| Crystal | Symmetry | System | Method | Remark | Work function Φ [eV] |
|---|---|---|---|---|---|
| IrY2Si2 | - | slab cut parallel to the (100) plane, ≈13-Å-thick layer with the outermost Y substituted by La, indices in the ordered crystal's lattice basis | HSE06 | - | 2.88 |
| AlFe2 (100) surface | I4/mmm | 4.3-Å-thick slab | r2SCAN | - | 3.87 |
| AlCuLu (10-10) surface | P-62m | 6.0-Å-thick slab | HSE06 | - | 3.36 |
| VPtSe4 | - | P substituting for Se (site 3 of 4) in a sheet, 3.12% P | LDA | doubtful | 4.94 |
| Au2GeSb (11-20) surface | R-3m | 7.9-Å-thick slab | SCAN+rVV10 | - | 4.80 |
| VAl2O5 (010) surface | Cmcm | 9.3-Å-thick slab | vdW-DF-cx | - | 4.75 |
| AlIrRuZr (110) surface | F-43m | 4.4-Å-thick slab | revTPSS | - | 4.18 |
| Mg3PtAu2 | P4/mmm | (110) surface, 4.5 Å film | r2SCAN | - | 3.79 |
| SnAu2Sb (11-20) surface | R-3m | 14.2-Å-thick slab | SOGGA | - | 4.52 |
| VNb5 (010) surface | C2/m | 13.6-Å-thick slab | PBEsol | - | 4.64 |
| Ni2Pt (010) surface | Cmcm | 11.0-Å-thick slab | LDA | - | 5.67 |
| Ga3Pd2PtMg3 (10-10) surface | P-62m | 12.0-Å-thick slab | r2SCAN | - | 4.01 |
| Mo3BaTe3 (0001) surface | P63/m | 6.8-Å-thick slab | PBEsol | - | 3.26 |
| Al2AgCo (100) surface | I-4m2 | 9.1-Å-thick slab | r2SCAN | - | 4.51 |
| AlPdSrBa (11-20) surface | R3m | 4.4-Å-thick slab | HSE03 | - | 2.48 |
| CuZr8 (001) surface | I4/mmm | 4.2-Å-thick slab | vdW-DF3-opt2 | - | 3.90 |